First-principles data

compound, symmetry, method, bulk modulus B [GPa]
CaV2Al20, Fd-3m, DFT-r2SCAN, 97